ZrO2 (Pca2₁), (111) layer strained biaxially by -2%, no domain walls, long axis as 1 and polarization direction as 3, fluorite taken as the nonpolar reference by r2SCAN (remark: not checked against measurements) => piezoelectric modulus d33,f of a laterally clamped film along the surface normal -3.79 pm/V